With DFT (PBEsol), we obtain for Rb2AuTlF6 in Fm-3m (at the lattice parameters of Rb2AgTlF6) a computed band gap of 0.00 eV.